{"formula": "NaTbP₂S₆", "sg": "P1̄", "case": "at 300 K", "xc": "r²SCAN", "third- to second-order force ratio F3/F2 in percent at classical thermal displacements": 17, "4ph percentage of the scattering rate of heat-carrying modes": 16, "coherence contribution to lattice thermal conductivity in percent": 22}
{"formula": "Zn₂TeSe", "sg": "Cm", "case": "at 300 K", "xc": "r2SCAN+rVV10", "third- to second-order force ratio F3/F2 in percent at classical thermal displacements": 21, "4ph percentage of the scattering rate of heat-carrying modes": 15, "coherence contribution to lattice thermal conductivity in percent": 1}
{"formula": "GeSiS4", "sg": "I-4", "case": "at 300 K", "xc": "r²SCAN", "third- to second-order force ratio F3/F2 in percent at classical thermal displacements": 16, "4ph percentage of the scattering rate of heat-carrying modes": 10, "coherence contribution to lattice thermal conductivity in percent": 1}
{"formula": "FeTeS", "sg": "Pmn2₁", "case": "at 600 K", "xc": "r²SCAN", "third- to second-order force ratio F3/F2 in percent at classical thermal displacements": 16, "4ph percentage of the scattering rate of heat-carrying modes": 5, "coherence contribution to lattice thermal conductivity in percent": 1}
{"formula": "Ni₄TiGeO₈", "sg": "F4̄3m", "case": "at 300 K", "xc": "r2SCAN+U", "third- to second-order force ratio F3/F2 in percent at classical thermal displacements": 16, "4ph percentage of the scattering rate of heat-carrying modes": 3, "coherence contribution to lattice thermal conductivity in percent": 2}
{"formula": "lithium europium tetraphosphate", "sg": "C2/c", "case": "at 600 K", "xc": "r²SCAN", "third- to second-order force ratio F3/F2 in percent at classical thermal displacements": 18, "4ph percentage of the scattering rate of heat-carrying modes": 24, "coherence contribution to lattice thermal conductivity in percent": 34}
{"formula": "NiTeO₄", "sg": "P2₁/c", "case": "at 300 K", "xc": "r2SCAN+U", "third- to second-order force ratio F3/F2 in percent at classical thermal displacements": 13, "4ph percentage of the scattering rate of heat-carrying modes": 4, "coherence contribution to lattice thermal conductivity in percent": 1}
{"formula": "SrCu₂O₄", "sg": "I4₁/a", "case": "at 600 K", "xc": "r²SCAN", "third- to second-order force ratio F3/F2 in percent at classical thermal displacements": 22, "4ph percentage of the scattering rate of heat-carrying modes": 8, "coherence contribution to lattice thermal conductivity in percent": 7}
{"formula": "Sr₃NF₃", "sg": "Pm3̄m", "case": "at 300 K", "xc": "r²SCAN", "third- to second-order force ratio F3/F2 in percent at classical thermal displacements": 18, "4ph percentage of the scattering rate of heat-carrying modes": 14, "coherence contribution to lattice thermal conductivity in percent": 5}
{"formula": "LaNiO₂(O₂)", "sg": "P1̄", "case": "at 600 K", "xc": "r2SCAN+U", "third- to second-order force ratio F3/F2 in percent at classical thermal displacements": 24, "4ph percentage of the scattering rate of heat-carrying modes": 13, "coherence contribution to lattice thermal conductivity in percent": 9}
{"formula": "niobium phosphide", "sg": "I4₁md", "case": "at 300 K", "xc": "r²SCAN", "third- to second-order force ratio F3/F2 in percent at classical thermal displacements": 12, "4ph percentage of the scattering rate of heat-carrying modes": 2, "coherence contribution to lattice thermal conductivity in percent": 0.00}
{"formula": "Sr2GdBiO6", "sg": "P21/c", "case": "at 300 K", "xc": "r²SCAN", "third- to second-order force ratio F3/F2 in percent at classical thermal displacements": 16, "4ph percentage of the scattering rate of heat-carrying modes": 11, "coherence contribution to lattice thermal conductivity in percent": 13}
{"formula": "LaGaTeO₆", "sg": "P3̄1c", "case": "at 600 K", "xc": "r²SCAN", "third- to second-order force ratio F3/F2 in percent at classical thermal displacements": 18, "4ph percentage of the scattering rate of heat-carrying modes": 8, "coherence contribution to lattice thermal conductivity in percent": 13}
{"formula": "potassium thioarsenite", "sg": "P2₁3", "case": "at 300 K", "xc": "r2SCAN+rVV10", "third- to second-order force ratio F3/F2 in percent at classical thermal displacements": 25, "4ph percentage of the scattering rate of heat-carrying modes": 17, "coherence contribution to lattice thermal conductivity in percent": 40}
{"formula": "Cs₄Au₂BiSb", "sg": "Amm2", "case": "at 300 K", "xc": "r2SCAN+rVV10", "third- to second-order force ratio F3/F2 in percent at classical thermal displacements": 30, "4ph percentage of the scattering rate of heat-carrying modes": 17, "coherence contribution to lattice thermal conductivity in percent": 22}
{"formula": "monoclinic lanthanum niobate", "case": "at 600 K", "xc": "r²SCAN", "third- to second-order force ratio F3/F2 in percent at classical thermal displacements": 21, "4ph percentage of the scattering rate of heat-carrying modes": 27, "coherence contribution to lattice thermal conductivity in percent": 37}
{"formula": "molybdenum sulfide selenide", "sg": "P6̄m2", "case": "at 600 K", "xc": "r2SCAN+rVV10", "third- to second-order force ratio F3/F2 in percent at classical thermal displacements": 17, "4ph percentage of the scattering rate of heat-carrying modes": 4, "coherence contribution to lattice thermal conductivity in percent": 0.00}
{"formula": "MgNi₄O₈", "sg": "R3̄m", "case": "at 600 K", "xc": "r2SCAN+U", "third- to second-order force ratio F3/F2 in percent at classical thermal displacements": 18, "4ph percentage of the scattering rate of heat-carrying modes": 6, "coherence contribution to lattice thermal conductivity in percent": 4}
{"formula": "CaMnGe2O6", "sg": "C2/c", "case": "at 600 K", "xc": "r2SCAN+U", "third- to second-order force ratio F3/F2 in percent at classical thermal displacements": 23, "4ph percentage of the scattering rate of heat-carrying modes": 17, "coherence contribution to lattice thermal conductivity in percent": 28}
{"formula": "baddeleyite-type scandium oxyfluoride", "case": "at 600 K", "xc": "r²SCAN", "third- to second-order force ratio F3/F2 in percent at classical thermal displacements": 19, "4ph percentage of the scattering rate of heat-carrying modes": 14, "coherence contribution to lattice thermal conductivity in percent": 20}
{"formula": "Mn₃SnO₈", "sg": "P6₃mc", "case": "at 600 K", "xc": "r2SCAN+U", "third- to second-order force ratio F3/F2 in percent at classical thermal displacements": 18, "4ph percentage of the scattering rate of heat-carrying modes": 4, "coherence contribution to lattice thermal conductivity in percent": 4}
{"formula": "MnAlSi", "sg": "Pnma", "case": "at 600 K", "xc": "r²SCAN", "third- to second-order force ratio F3/F2 in percent at classical thermal displacements": 16, "4ph percentage of the scattering rate of heat-carrying modes": 10, "coherence contribution to lattice thermal conductivity in percent": 6}
{"formula": "Zn₃MnSe₄", "sg": "P4̄3m", "case": "at 300 K", "xc": "r²SCAN", "third- to second-order force ratio F3/F2 in percent at classical thermal displacements": 21, "4ph percentage of the scattering rate of heat-carrying modes": 16, "coherence contribution to lattice thermal conductivity in percent": 2}
{"formula": "delafossite CuAlO2", "sg": "R-3m", "case": "at 300 K", "xc": "r²SCAN", "third- to second-order force ratio F3/F2 in percent at classical thermal displacements": 14, "4ph percentage of the scattering rate of heat-carrying modes": 9, "coherence contribution to lattice thermal conductivity in percent": 0.00}